Calculated properties

[harmonic transition-state theory on r2SCAN+rVV10//rev-vdW-DF2] surface reaction cyclo[C(CH3)CH2CH2CH2CH](ads) → cyclo[C(CH3)CH2CH2CHCH](ads) + H(ads) on Al3Sc(111) with mixed Al/Sc termination (remark: the same calculation in rev-vdW-DF2 missed its lab check on barriers): 200 °C forward rate constant, log10(k/s⁻¹) = 6.2, 300 °C forward rate constant, log10(k/s⁻¹) = 7.2, 400 °C forward rate constant, log10(k/s⁻¹) = 7.9, log₁₀(k_−1/s⁻¹), reverse step, per site with θ = 1 for each reacting adsorbate, T = 300 °C = 5.3, common logarithm of the reaction probability per molecule striking the surface from the gas at 300 °C = -3.9
[HSE06 on r2SCAN geometries] amorphous 2:1:2 indium-gallium-zinc oxide, H atom (neighbours Zn at 1.75 Å (which has 4 O), Zn at 1.82 Å (3 O); nearest O at 2.33 and 2.44 Å) with the most spin in its sphere at interstitial H (charge 0; as H on metal; nearest metals Zn at 1.7 Å, Zn at 1.8 Å, In at 2.9 Å, In at 3.3 Å and In at 3.5 Å) (remark: a learned potential made the glass; the structure isn't a minimum in HSE06; this form is never the stable one in HSE06): site-projected s spin magnetisation (PAW sphere) = 0.228 electrons